Computed values

O-covered Ru(10-10) (1.1 O atoms per nm² on the terrace), etch step *RuO3 + *O → RuO4(g) (the Ru is an adatom, and takes O from the terrace), A = 0.92 nm² per surface cell by r2SCAN+rVV10 (remark: r2SCAN+rVV10's magnetism here may be an artefact; the saddle may be that of another motion) => zero-point correction to the activation barrier -0.02 eV
S-substituted cubic BN (F-43m) ([S] = 1.3×10²¹ cm⁻³, 1.56% of N sites), neutral dopants on a regular lattice, r2SCAN cell of the dopant-free crystal, SOC off by r²SCAN (remark: not checked against measurements) => Fermi velocity relative to that of the undoped band, corrected for supercell zone folding 0.97, spectral weight retained by the unfolded band at E<sub>F</sub> 97 %, projection of the band onto S atoms at the Fermi surface 5.3 %, fraction of the band on the replaced host atom prior to doping, at the Fermi surface 0.6 %
uncovered (111) face of iridium, gain peak (mostly the antisymmetric deformation of CH3 bonded to Si) in the infrared difference spectrum (after less before, reacting groups only, field normal to the surface, 20 cm-1 line width) of the step SiHMe3 → SiMe3* + H*, A<sub>cell</sub> = 1.0 nm² by r2SCAN+rVV10 (remark: not checked against measurements; the product may have lower forms) => integrated absorption intensity A gained per cell, as for one IR line of equal height 3.1 km/mol
the reaction Al(CH3)2Cl* → Al(CH3)2* + Cl* on Al/Ir-terminated IrAl(110) precovered with 9.8 F per nm², 1.02 nm² cell by optB88-vdW//rev-vdW-DF2 (remark: the same calculation in rev-vdW-DF2 missed its lab check on clean surfaces' barriers; the layer has a lower arrangement that the search missed; the saddle has no imaginary mode on a rigid slab; the surface itself rearranges; the layer rearranges into a higher form than its reference, and a lower one may exist; the search may have missed a lower arrangement of the layer; may include a further rebuilding of the surface; it binds differently on the clean surface; the clean surface's value is doubtful) => E<sub>TS</sub>(covered) − E<sub>TS</sub>(clean), both relative to the gas phase -1.08 eV